Computed values

According to r2SCAN meta-GGA, IrPt2Ni (Pmmm) (remark: doubtful; without LO-TO splitting) has a maximum zone-center phonon frequency (no LO-TO splitting) of 212 cm^-1.

According to GGA-PBEsol, ordered Ba₀.₇₅Ca₀.₂₅ (Pm3̄m) (in the Ba₃Sr lattice) has a density of states N(E) averaged over approximately EF ± 0.2 eV of 1.912 states/eV per atom, an average vF of 1.915 10⁵ m/s, a Drude ħω_p (rms average over x, y and z) of 2.163 eV and a directionally averaged resistivity–mean free path product of 20.64 10⁻¹⁶ Ω m².

At the r2SCAN meta-GGA level, Ba₂HfTaO₆ (Fm3̄m) shows a density of states N(E) averaged over approximately EF ± 0.2 eV of 0.203 states/eV per atom.

At the GGA-PBEsol level, Hf₅Cd (P4/mmm) shows an elastic modulus C33 of 141.7 GPa, an elastic modulus C44 of 69.61 GPa, a Voigt-Reuss-Hill Poisson ratio ν_VRH of 0.304, a longitudinal wave speed cL in a polycrystal of 3.578 km/s, a speed of sound (shear waves, polycrystal) of 1.897 km/s and a Debye characteristic temperature from elastic data of 227.9 K.

According to r2SCAN+rVV10, cadmium cyanamide (P2₁/c) (in the HgCN₂ lattice) has a maximum zone-centre vibrational frequency of the computational cell of 1985 cm^-1.

At the HSE06 hybrid DFT level, IrCuAl4 (R-3m) shows a bulk elastic modulus of 111 GPa.

According to SOGGA, Ca₃AlO (Pm3̄m) has an enthalpy of formation of -1.28 eV per atom.

At the r2SCAN meta-GGA level, ordered V₃Ge₀.₅Sn₀.₅ (Pm3̄) shows a density of states N(E) averaged over approximately EF ± 0.2 eV of 1.470 states/eV per atom.